DFT results

We ran optB88-vdW//rev-vdW-DF2 on an adlayer of CH3O on Al-terminated D023-ZrAl3(110) (1.47 nm² cell) (remark: not checked against measurements; the surface itself rearranges) and found that its adlayer formation energy per adsorbate at 8.2 nm⁻², from CH4(g), H2O(g) and H2(g) is -0.46 eV and its adlayer formation energy per adsorbate at 10.9 nm⁻², from CH4(g), H2O(g) and H2(g) is -0.34 eV. When an adlayer of dmap on Al/Cu-terminated η2-CuAl(001) (axes b < c < a) (1.48 nm² cell, dmap: 1-dimethylamino-2-propoxide) is calculated with rev-vdW-DF2 (remark: not checked against measurements), the average formation energy per adsorbate at a coverage of 0.7 nm⁻², relative to gas-phase CH4, H2O, NH3 and H2 is 2.26 eV, the average formation energy per adsorbate at a coverage of 1.4 nm⁻², relative to gas-phase CH4, H2O, NH3 and H2 is 2.27 eV, the average formation energy per adsorbate at a coverage of 2.0 nm⁻², relative to gas-phase CH4, H2O, NH3 and H2 is 2.33 eV, the average formation energy per adsorbate at a coverage of 2.7 nm⁻², relative to gas-phase CH4, H2O, NH3 and H2 is 2.51 eV and the average formation energy per adsorbate at a coverage of 4.1 nm⁻², relative to gas-phase CH4, H2O, NH3 and H2 is 3.08 eV. When atomic O adlayer on Al-terminated Ni2Al3(10-11) (1.21 nm² cell) is calculated with r2SCAN+rVV10//rev-vdW-DF2 (remark: not checked against measurements; the surface itself rearranges; lies above a mixture of thinner and denser layers in rev-vdW-DF2; may be far too high, as forms that rebuild the surface were set aside), the mean energy of formation per adsorbate from O2(g) at 14.1 per nm² is -4.49 eV. We ran optB88-vdW//rev-vdW-DF2 on CHC/Rh(100) (1.16 nm² cell) and found that its average formation energy per adsorbed species at 0.9 per square nanometre, relative to CH4 and H2 in the gas phase is 1.88 eV, its average formation energy per adsorbed species at 3.4 per square nanometre, relative to CH4 and H2 in the gas phase is 1.92 eV, its average formation energy per adsorbed species at 5.2 per square nanometre, relative to CH4 and H2 in the gas phase is 1.99 eV, its average formation energy per adsorbed species at 6.9 per square nanometre, relative to CH4 and H2 in the gas phase is 2.06 eV, its average formation energy per adsorbed species at 7.7 per square nanometre, relative to CH4 and H2 in the gas phase is 2.36 eV and its average formation energy per adsorbed species at 8.6 per square nanometre, relative to CH4 and H2 in the gas phase is 2.64 eV. When an adlayer of PtCp on Pt(111) (1.69 nm² cell) is calculated with RPBE//rev-vdW-DF2 (remark: not checked against measurements), the mean reaction energy per adsorbate for forming the adlayer from Pt(s), CH4(g) and H2(g), at 5.3 nm⁻² is 7.75 eV. When an adlayer of EtCp on Al-terminated NiAl(100) (1.0 nm² cell) is calculated with optB88-vdW//rev-vdW-DF2 (remark: not checked against measurements; at best metastable in rev-vdW-DF2; a forced packing, past saturation), the average formation energy per adsorbed species at 5.0 per square nanometre, relative to CH4 and H2 in the gas phase is 6.25 eV. When SiF/Ir(100) (1.19 nm² cell) is calculated with r2SCAN+rVV10//rev-vdW-DF2 (remark: at best metastable in rev-vdW-DF2; a forced packing, past saturation), the adlayer formation energy per adsorbate at 14.3 nm⁻², from HF(g), SiH4(g) and H2(g) is -2.90 eV. We ran optB88-vdW//rev-vdW-DF2 on an adsorbed acac layer on Al/Ru-terminated RuAl(110) (1.01 nm² cell, acac: acetylacetonate) (remark: not checked against measurements) and found that its adlayer formation energy per adsorbate at 1.0 nm⁻², from CH4(g), H2O(g) and H2(g) is 3.27 eV, its adlayer formation energy per adsorbate at 2.0 nm⁻², from CH4(g), H2O(g) and H2(g) is 3.22 eV, its adlayer formation energy per adsorbate at 3.0 nm⁻², from CH4(g), H2O(g) and H2(g) is 3.46 eV and its adlayer formation energy per adsorbate at 3.9 nm⁻², from CH4(g), H2O(g) and H2(g) is 4.14 eV. We ran RPBE//rev-vdW-DF2 on an adlayer of atomic N on Al/Cu-terminated θ-CuAl2(101) (1.41 nm² cell) (remark: not checked against measurements; the surface itself rearranges; may be far too high, as forms that rebuild the surface were set aside) and found that its mean energy of formation per adsorbate from N2(g) at 10.7 per nm² is -0.50 eV, its mean energy of formation per adsorbate from N2(g) at 11.4 per nm² is -0.46 eV and its mean energy of formation per adsorbate from N2(g) at 12.1 per nm² is -0.46 eV.